* gas-phase reaction Zn(C2H5)Br → ZnHBr + C2H4: rev-vdW-DF2//PBE0-D3(BJ) (remark: not checked against measurements) ΔH$_r$(T = 298 K) 103.1 kJ mol⁻¹
* amorphous oxide with a metal composition of In:Ga:Zn = 2:2:1, O atom (bonded to 1 In, 1 Ga and 1 Zn at 1.82 to 2.05 Å), defect-free, quenched sample 7: r2SCAN with semicore states (remark: such values missed their lab check; a learned potential made the glass) ¹⁷O QCC (C_Q) 4.72 MHz
* Cu(111) (clean surface), surface Cu atom (bonded to H and 9 Cu, and to Si of the adsorbate; 0.1 Å above the adsorbate-free surface's top heavy atom) beside the adsorbed product of the step SiH2Cl2 → SiH2Cl* + Cl*, coverage 1.14 per nm²: RPBE ΔSCF on r2SCAN+rVV10 geometries (remark: its lab check passed, but had no case like this; the product may have lower forms) binding energy of the Cu 2p3/2 photoemission line (zero at the Fermi level, calibrated using one measured line) 933.06 eV, Cu 2p3/2 core-level shift with respect to the substrate line 0.25 eV
* monoclinic HfO2 [P21/c], Na on Hf's site, net spin 2 μB at charge +1 and 1 μB at charge 0: DD-r2SCAN (remark: the same atoms are lower as another defect; from an extrapolated curve; such values missed their lab check) E$_{rel}$ (q = +1, from the q = 0 geometry) 1.37 eV
* surface reaction CH$_3$CH$_2$C(ads) → CH$_3$CHC(ads) + H(ads) on the Mo/N-terminated (001) plane of β-Mo$_2$N: harmonic transition-state theory on RPBE//rev-vdW-DF2 log₁₀ of the forward rate constant k$_f$ (s⁻¹) at 200 °C 10.0, log₁₀ of the forward rate constant k$_f$ (s⁻¹) at 300 °C 10.5, log₁₀ of the forward rate constant k$_f$ (s⁻¹) at 400 °C 10.9, base-10 logarithm of the per-site reverse rate constant in s⁻¹ at 300 °C and unit coverages 8.2
* elemental ruthenium [P6$_3$/mmc], freestanding 1.07-nm-thick (0001)-oriented thin film, 5 atomic layers, with 7.9 H atoms/nm² adsorbed in an ordered layer on the top face: PBEsol on rescaled r2SCAN geometries Fermi-level DOS normalized per conductor atom 1.12 states/(eV atom)
* wurtzite GaN with Zr on 12.5% of the cation sites and compensating vacancies on 4.17% of the cation sites, stress-free, one quasi-random Ga40Zr6N48 cell: r2SCAN+rVV10 (remark: the same calculation in HSE06 missed its lab check) theoretical VBM–CBM gap (counting any defect levels) 1.98 eV
* two-atom system of uncharged Co and Cs in free space, lowest electronic state found, the interaction energy over the bare nuclei's repulsion: scalar-relativistic r2SCAN (remark: not checked against measurements) screening function at r = 0.7 Å 0.0225, screening function at r = 0.8 Å 0.0155, screening function at r = 0.9 Å 0.0105
* AlB2-type hafnium diboride [P6/mmm], r2SCAN structure: PBEsol + Boltzmann transport with a constant mean free path (remark: the same calculation in r2SCAN missed its lab check) weak-field ordinary Hall coefficient at 295 K with the magnetic field along the a axis -17.6 ×10⁻¹⁰ m³/C, low-field ordinary Hall coeff. (295 K, B ∥ c, n-type negative) -10.7 ×10⁻¹⁰ m³/C, orientation-averaged normal Hall coefficient at 295 K (low field, negative for n-type conduction) -15.3 ×10⁻¹⁰ m³/C
* the reaction cyclo[CH2CH2CH2CH2CH2CH2CH2CH2]* → cyclo[CH2CH2CH2CH2CH2CH2CH2CH]* + H* on Si-terminated PtSi(011) (axes b < a < c): harmonic transition-state theory on rev-vdW-DF2 (remark: this method missed its lab check on barriers) log₁₀ of the forward rate constant k$_f$ (s⁻¹) at 200 °C 0.9, log₁₀ of the forward rate constant k$_f$ (s⁻¹) at 300 °C 2.9, log₁₀ of the forward rate constant k$_f$ (s⁻¹) at 400 °C 4.3, base-10 logarithm of the per-site reverse rate constant in s⁻¹ at 300 °C and unit coverages -5.4, log10 of the reactive uptake coefficient per gas-surface collision at T = 300 °C -8.8
* surface reaction N(CH$_3$)$_2$* → CH$_3$NCH$_2$* + H* on the Al-terminated γ-TiAl(110) surface: harmonic transition-state theory on rev-vdW-DF2 (remark: this method missed its lab check on barriers) log₁₀ of the forward rate constant k$_f$ (s⁻¹) at 200 °C 1.8, log₁₀ of the forward rate constant k$_f$ (s⁻¹) at 300 °C 3.8, log₁₀ of the forward rate constant k$_f$ (s⁻¹) at 400 °C 5.2, base-10 logarithm of the per-site reverse rate constant in s⁻¹ at 300 °C and unit coverages 3.7
* 3C-SiC (F-43m) with Te on 0.926% of the Si sites (4.5×10²⁰ cm⁻³), periodic array of neutral dopants, at the undoped r2SCAN lattice, no spin-orbit coupling: DFT (r2SCAN) (remark: the same calculation in HSE06 missed its lab check) theoretical E$_g$(charged) − E$_g$(neutral) for the undoped host with as many extra electrons in jellium -0.008 eV, optical mass m$_{opt}$ with the donors replaced by host atoms and jellium at the same free-electron count 0.349 m₀, unscreened free-carrier plasma energy of the undoped crystal with as many electrons and a uniform neutralising background 1.88 eV
* bcc Mo Σ19 (116)[1$\bar{1}$0] symmetric tilt grain boundary containing Ag, one solute atom per 0.61 nm²: DFT (PBEsol) (remark: only its sign in r2SCAN was checked against measurements) ΔW$_{sep}$ per solute atom (Rice-Wang), solute at the most stable site of either fracture surface, negative for embrittlement -1.37 eV
* the reaction Cu(hfac)2* → Cu(CF3C(O)CC(CF3)O)(hfac)* + H* on Al-terminated θ-CuAl2(001), hfac: hexafluoroacetylacetonate: RPBE//rev-vdW-DF2 (remark: this method puts whole depositions too far uphill) reaction energy at infinite separation of the adsorbed species 0.88 eV
* reaction AlH(N(CH3)2)2* → AlH(N(CH3)2)* + N(CH3)2* on Al/Co-terminated CoAl(110): rev-vdW-DF2 breaking Al-N bond distance at the TS 2.42 Å, imaginary frequency of the transition state (magnitude, rigid slab) 168 cm-1, q$_{Bader}$(ads) at the TS 0.04 e, ZPE correction to the forward barrier -0.07 eV
* Hf(OMe)4 adsorbed on amorphous Al2O3 with 7.2 OH per nm², coverage 0.90 per nm², intact: RPBE-D3//r2SCAN+rVV10 (remark: not checked against measurements; partly dissociated, with a bond stretched by over 18%; one small patch, and a learned potential made the glass; counts from the monomer, though the vapour can be largely dimers; the surface is metastable, as it has a lower form; a bond of the surface opens) E$_{ads}$ (negative for stable adsorption) -2.15 eV
* Ge-N cleavage by aqueous HF$_2$⁻ etchant on surface-oxidized Ge nitride (surface cluster model Ge(OH)$_3$-NH$_2$), 3 further explicit waters, etchant at 1 mol/L, associative path: ωB97M-V/C-PCM//B3LYP-D4 (remark: this method missed its lab check) Gibbs energy ΔG of the post-reactive complex relative to the reactants at infinite separation (25 °C) -19.5 kJ mol⁻¹
* a-InGaZnO$_4$ with 6.9 OH/nm², reaction O-Zr(NEtMe)3* + H2O → O-Zr(NEtMe)2(OH)* + HNEtMe (co-reactant's ligand exchange; following O-H* + Zr(NEtMe)4 → O-Zr(NEtMe)3* + HNEtMe; the grafted Zr is bonded to one O and one OH of the surface), 1.16 nm² cell: r2SCAN+rVV10 (remark: this method missed its lab check on barriers; a barrierless path may exist; a lower path may exist; one patch of a glass that a learned potential made) E$_a$ from the adsorbed state 0.28 eV, TS energy vs. separated reactants -0.84 eV, E$_b$,rev referenced to the adsorbed products 0.96 eV, maximum uphill energy along the full pathway through desorption, from any state to any later one 0.70 eV
* gaseous InCl2(NH2), name: amidodichloroindium: ωB97M-V//ωB97X-D3(BJ) (remark: not checked against measurements) ionization energy without geometry relaxation 10.24 eV, adiabatic IE 9.37 eV, EA_v 0.45 eV, adiabatic EA 1.75 eV, first VDE of the corresponding monoanion 3.00 eV
* amorphous oxide with a metal composition of In:Ga:Zn = 2:1:3, O atom (bonded to 1 In and 3 Zn at 1.91 to 2.34 Å), defect-free, quenched sample 1: DFT (r2SCAN) (remark: such values missed their lab check; a learned potential made the glass) ¹⁷O QCC (C_Q) -2.39 MHz, asymmetry parameter η of the electric field gradient tensor 0.69
* aqueous cleavage of the Ge-O bond of GeH(GeH3)2-OH (a cluster model of germanium) by H2O2 (keeping its O-O bond), 3 further explicit waters, etchant at 1 mol/L, associative path: ωB97M-V/SMD//B3LYP-D4 (remark: this method missed its lab check; the change with temperature is unreliable) Gibbs energy of activation at 80 °C taken as the largest increase from the reactants or any preceding minimum 111.4 kJ mol⁻¹, log10 of the per-bond transition state theory rate in s⁻¹ at 80 °C in 1 M etchant -3.6
* gaseous MoCl(NH2)⁺, quartet, cation of: amidochloromolybdenum: ωB97X-D3(BJ) interatomic distance d(Mo-Cl) 2.189 Å, interatomic distance d(Mo-N) 1.850 Å, Cl–Mo–N angle 119 deg
* Si0.5Ge0.5(100)-(2×1), with one H on each dimer atom, reaction Si-H* + SiH3Me → Si-SiH2Me* + H2 (SiH3Me = methylsilane), 1.22 nm² cell: ωB97M-V//r2SCAN+rVV10 (remark: r2SCAN+rVV10 missed its lab check on barriers; one random arrangement of the alloy; other bonds change too) activation barrier relative to the adsorbed state 2.55 eV, apparent activation energy relative to the separated reactants 2.21 eV
* columbium [Im$\bar{3}$m]: DFT (r2SCAN) (remark: not checked against measurements) ballistic conductance per cross-sectional area of the bulk crystal for [001] transport at room temperature 1.91 ×10¹⁵ S/m²
* a-SiO$_2$ (4.1 OH/nm²), reaction [C2H5O]* + MoCl5 → Cl* + [C2H5O]MoCl4 at a full inhibitor layer of ethanol (bound by EtOH + OH* → C2H5O* + H2O; 3.4 per nm²), 1.45 nm² cell, gas at 10 Pa: transition-state theory on r2SCAN+rVV10 (remark: not checked against measurements; one patch of a glass that a learned potential made; the slab has a lower form; with estimated vibrations) log10 of the net rate per site in s⁻¹ at 250 °C, ignoring competing reactions -6.4, log10 of the net rate per site in s⁻¹ at 400 °C, ignoring competing reactions -5.4, log10 of the net rate per site in s⁻¹ at 550 °C, ignoring competing reactions -4.6
* gas-phase reaction Ru(C2H5)Cp(CO) + Si(OH)2(OSiH3)2 → RuH(OSi(OH)(OSiH3)2)(C2H5)Cp(CO), second reactant: a molecular model of a geminal silanol; surface modeled: silica: transition-state theory with Eckart tunneling on r2SCAN-D4//ωB97X-D3(BJ) (remark: not checked against measurements) log10 k$_{HPL}$ at 100 °C (k in cm³/molecule/s) -23.2, log10 k$_{HPL}$ at 200 °C (k in cm³/molecule/s) -22.0, log10 k$_{HPL}$ at 300 °C (k in cm³/molecule/s) -21.1, log10 k$_{HPL}$ at 400 °C (k in cm³/molecule/s) -20.5
* c-diindium trioxide, substitutional carbon impurity at the oxygen site (C$_{O}$), charge -1, 1 unpaired electron, no free-carrier scattering, 1e20 defects/cm³, 300 K, relaxation-time approximation: HSE06 (partly with r2SCAN force constants) + T-matrix and Boltzmann transport (remark: the same calculation in r2SCAN missed its lab check on dopants that give free carriers; the defect's scattering is probably a little low; leaves out scattering by the defect's spin or reorientation; the change in the bonds probably reaches beyond the atoms calculated) cut-off frequency below which phonon modes account for 50% of the lattice heat conduction 1.4 THz, phonon MFP at 50% thermal conductivity accumulation 120 nm
* Rh(111) (clean surface), O atom (in C4O4W; bonded to C, and to Rh of the surface) of reacted W(CO)6 (split into C4O4W (on Rh) and 2 × CO (on Rh)), coverage 1.01 per nm²: r2SCAN+rVV10 (remark: other products may be lower) length of the O–C bond 1.21 Å, adsorbate–surface O–Rh bond length 2.18 Å, height h above the top non-H atom of the adsorbate-free slab 2.1 Å
* gas-phase dissociation NiCpH → NiH + Cp: r2SCAN-D4//ωB97X-D3(BJ) (remark: not checked against measurements) BDE at 0 K 3.09 eV
* metallic silver [Fm$\bar{3}$m], Ru substituting for Ag at the (111) coherent twin boundary: DFT (r2SCAN) (remark: not checked against measurements) ΔE$_{seg}$ (site adjacent to the fault plane, nearest position, negative = segregation favored) 0.101 eV, segregation energy at the lowest-energy site near the fault (negative = bound) 0.013 eV
* Al$_2$O$_3$ on the Ga-terminated (001) face of GaAs, model's 2 Ga atoms bonded to two As, one H and one O in the GaAs in a stack: PBEsol on HSE06 geometries (remark: atoms' shifts narrowly missed their lab check; one small model of the interface) mean initial-state Ga 2p binding energy shift relative to the average in the GaAs interior -0.46 eV, minimum initial-state Ga 2p core-level shift relative to the mean line inside the GaAs -0.50 eV, maximum initial-state Ga 2p binding energy with the mean line inside the GaAs taken as zero -0.42 eV
* first transition state in the aqueous cleavage of the Si-C bond of Si(OH)3-CH3 (a cluster model of a low-k organosilicate) by H3PO4, 3 further explicit waters, etchant at 1 mol/L, dissociative path; at this point: Si-C breaks and 2 H transfers: ωB97M-V/SMD//B3LYP-D4 WBI(Si–C_leaving) 0.44, IAO net charge q(Si) of the central atom 1.92 e, q$_{IAO}$(leaving C) -0.92 e